{"formula": "monoclinic ZrO2(-111) hydroxylated to 4.5 bridging OH/nm²", "case": "reaction O-H* + Ta(NMe2)5 → O-Ta(NMe2)4* + HNMe2 (first ligand exchange), calculated in a cell of 1.33 square nanometers", "xc": "r2SCAN+rVV10", "remark": "so low a frequency is only rough", "lower limit on ν_i of the TS imaginary mode [cm-1]": 57}